Simulation summary

vacancy-compensated Cr-doped Pca2₁ Hf<sub>0.5</sub>Zr<sub>0.5</sub>O<sub>2</sub>, Cr on 18.8% of cation sites and vacancies on 4.69% of O sites, zero stress, single Hf<sub>13</sub>Zr<sub>13</sub>Cr<sub>6</sub>O<sub>61</sub> SQS, homogeneous polarization switching via Pbcm, O ions crossing the cation planes
functional: LDA
remark: not checked against measurements; an electronic state is unsure
ferroelectric switching barrier: 185.4 meV per formula unit
energy of the switched state referenced to the as-built state, dopants staying on the same sites: 20.3 meV per formula unit

amorphous Ga-Zn oxide (Ga:Zn = 5:1), Zn atom (neighbours O at 1.95, 2.13, 2.26, 2.28, 2.32 and 2.39 Å; nearest metal Ga at 3.11 Å), defect-free, quenched sample 5
functional: r2SCAN
remark: not checked against measurements; a learned potential made the glass
initial-state contribution to the Zn 1s binding energy shift from the average over Zn atoms in the defect-free film: -0.01 eV

adsorbate-free Mo(110), band of the skeletal bend at CH bonded to two C and three Mo (the 2nd highest in wavenumber of 5 such; 2 modes per cell) at the reacting site after the step Pt(MeCp)Me3 → Pt(MeCp)Me2* + Me*, in-plane cell area of 1.1 nm²
functional: r2SCAN+rVV10
remark: not checked against measurements; other bonds also changed, which the equation doesn't show; the product may have lower forms
absolute IR intensity A per cell (E-field perpendicular to the surface): 2.5 km/mol

[Zr(C<sub>4</sub>H<sub>2</sub>O<sub>4</sub>)(OH)<sub>2</sub>(H<sub>2</sub>O)<sub>2</sub>] species in an aqueous medium, distorted octahedral, singlet, ligand bound by 2 carboxyl O; ligand, in any protonation state: maleate
functional: B3LYP-D4/C-PCM with no outer waters
shortest distance from Zr to a coordinated carboxyl O atom: 2.070 angstrom
longest bond distance between Zr and a carboxyl O of the ligand: 2.144 angstrom
shortest Zr–OH bond length: 1.970 angstrom
longest Zr–O(hydroxide) bond length: 1.976 angstrom
min. Zr–water bond length: 2.277 angstrom
longest Zr–water bond distance: 2.349 angstrom